compound	system	method	remark	binding energy to the surface (negative if bound) [eV]
BuNH2 adsorbed on α-cristobalite SiO2(101) with 4.9 single silanols per nm²	associative (non-dissociative) adsorption at 0.61 nm⁻²	RPBE-D3//r²SCAN+rVV10	the same calculation in r2SCAN+rVV10 missed its lab check	-0.99